Computed values

[rev-vdW-DF2] Ir(111) with adsorbed BHOC(CH3)(CHC(CH3)(O)) (remark: some starts fell apart, so it may be short-lived): shortest bond from adsorbate B to surface Ir = 2.08 Å, shortest bond from adsorbate C to surface Ir = 2.10 Å, shortest bond from adsorbate O to surface Ir = 2.13 Å, B-H bond length within the adsorbate = 1.21 Å, B-O bond length within the adsorbate = 1.36 Å, longest O-C bond length within the adsorbate = 1.44 Å